Calculated properties

## Si-I, Fe on a lattice site (Fe(Si)), charge -1, spin 5/2, about Td symmetry, nucleus: Si with 4 Si at 2.35 to 2.36 Å, 7.7 Å from the atom with the most spin, mean of 12 alike
DD-PBE0 on HSE06 geometries results
remark: the isotropic part lacks core polarization
isotropic ²⁹Si hyperfine coupling a: -1.09 MHz
axial ²⁹Si hyperfine coupling b (A∥ = a + 2b): -0.24 MHz